DFT results

formula; space group; case; theory; remark; heat of formation [eV per atom]; observed
monoclinic TiPtSe4; P2/m, #10; -; PET-OMat-S (machine-learned potential); doubtful: it includes the strain energy of another functional's geometry; -0.65; -
cubic Au6AsPO8; P23, #195; -; LDA; doubtful: it includes the strain energy of another functional's geometry; -0.50; -
Ti2CS; P63/mmc; -; PBEsol; -; -1.40; -
CaBiO3; P21/c; -; MACE-MPA-0 (machine-learned potential); -; -2.01; -
Sb2Se3; -; two-dimensional (2D) nanosheet; PBEsol; -; -0.24; -
hexagonal HfCoB; P-62m, #189; -; r2SCAN; doubtful: it includes the strain energy of another functional's geometry; -0.63; -
orthorhombic Mn2HgSn; Pmmm, #47; -; PET-OMat-S (machine-learned potential); not the ground state; 0.26; -
rhombohedral Pb5C2Ge2Sn; R3m, #160; -; PBEsol; -; 0.83; -
RuCoPtSi6; Imm2; -; PBE; -; -0.41; -
hexagonal NaCdP; P63mc, #186; -; PBE+D3(BJ); -; -0.24; -
orthorhombic CoPdNiSi6; Imm2, #44; -; PBEsol; -; -0.46; -
orthorhombic Fe2CoMn; Cmcm, #63; -; PET-OMat-S (machine-learned potential); -; 0.01; -
tetragonal ordered Mg0.5Zn0.5O; P-4m2, #115; -; PBE; -; -2.06; -
tetragonal GeH; P42/mmc, #131; -; PET-MAD-S 1.6 (machine-learned potential); doubtful: it relaxed to a cell whose proportions differ from the given one's by over 8%; 0.70; -
orthorhombic In2GaAlN4; Ama2, #40; -; PET-OMat-S (machine-learned potential); -; -0.42; -
GaAlWO6; P-421m; -; LDA; doubtful: it includes the strain energy of another functional's geometry; -2.67; -
MnNbO4; Cmmm; -; PBE; not the ground state; -2.23; -
monoclinic ordered PtGe0.25Si0.75; Pm, #6; -; PBE; doubtful: it includes the strain energy of another functional's geometry; -0.60; -
rhombohedral CdTiO3; R3c, #161; -; r2SCAN; doubtful: it includes the strain energy of another functional's geometry; -2.54; CdTiO3 (phase not stated): formation enthalpy = -1231 kJ/mol, or -2.5513 eV/atom (298 K)
Ga5ScN6; R3; -; MACE-MPA-0 (machine-learned potential); -; -0.69; -
Li3PSeS3; Ama2; -; MACE-MPA-0+D3(BJ) (machine-learned potential); -; -0.97; -
hexagonal Ta5NbN6; P-6, #174; -; PBEsol; -; -1.37; -
rhombohedral Sc2FeAl3; R-3m, #166; -; r2SCAN+rVV10; doubtful; -0.47; -
PdCoSe2; R-3m; -; PBE; -; -0.16; -